DFT results

Formula & Space group & Theory & Remark & Result \\
\hline
half-Heusler TmNiSb(100) covered by cubic ScPd₃(100) & - & r2SCAN+rVV10 & - & smallest cross-interface atomic separation 2.46 Å; dipole potential step across the interface 1.01 eV \\
face-centered cubic Al(111) covered by CuAl2-type FeSn₂(100) & - & r2SCAN+rVV10 & - & work of separation 2.65 J/m2; smallest cross-interface atomic separation 2.41 Å; CPD -0.130 eV \\
F-43m HoNiSb(110) on P21/m ZrS3(001) & - & r2SCAN+rVV10 & - & work of separation 1.32 J/m2; smallest cross-interface atomic separation 2.23 Å; dipole potential step across the interface -1.27 eV \\
monoclinic BiVO₄(111̄) on a cubic Si(111) substrate, fit 2 & - & r2SCAN+rVV10 with HSE06 band edges & - & valence band step from Si to BiVO₄ -2.27 eV; conduction band step from Si to BiVO₄ -0.244 eV \\
cubic VN(100) covered by face-centered cubic Al(100), fit 2 & - & r2SCAN+rVV10 & - & work of separation 1.40 J/m2; smallest cross-interface atomic separation 2.01 Å; CPD 0.775 eV \\
monoclinic Cu₂GeSe₃(010) covered by cubic ScAl₃(110) & - & r2SCAN+rVV10 & - & smallest cross-interface atomic separation 2.46 Å; dipole potential step across the interface -1.43 eV \\
barium metaantimonate & No. 162 & r²SCAN & - & formation energy -2.08 eV per atom \\
Si0.40625Ge0.59375/Si0.59375Ge0.40625 on Si0.5Ge0.5(001) & - & HSE06+SOC & - & conduction band step from Si₀.₄₀₆₂₅Ge₀.₅₉₃₇₅ to Si₀.₅₉₃₇₅Ge₀.₄₀₆₂₅ -0.187 eV; valence band step from Si₀.₅₉₃₇₅Ge₀.₄₀₆₂₅ to Si₀.₄₀₆₂₅Ge₀.₅₉₃₇₅ 0.156 eV; calculated bandgap of Si₀.₄₀₆₂₅Ge₀.₅₉₃₇₅ 0.955 eV; calculated bandgap of Si₀.₅₉₃₇₅Ge₀.₄₀₆₂₅ 0.924 eV \\
P63/mmc Zr2InN(0001) on I41/a BaAu2O4(110) & - & r2SCAN+rVV10 & - & smallest cross-interface atomic separation 2.06 Å; dipole potential step across the interface -0.0354 eV \\
hexagonal BeO(101̄0) covered by cubic FeCo(110) & - & r2SCAN+rVV10 & - & smallest cross-interface atomic separation 2.03 Å; dipole potential step across the interface 1.04 eV \\
orthorhombic PrScO₃(100) on a tetragonal BaTiO₃(110) substrate & - & r2SCAN+rVV10 with HSE06 band edges & 4f levels left out & valence band step from BaTiO₃ to PrScO₃ -0.189 eV; conduction band step from BaTiO₃ to PrScO₃ 2.59 eV \\
cubic HfO₂(110) covered by SiO₂(001) [P4₁2₁2], fit 3 & - & r2SCAN+rVV10 & - & work of separation 2.69 J/m2; smallest cross-interface atomic separation 1.62 Å; dipole potential step across the interface 3.56 eV \\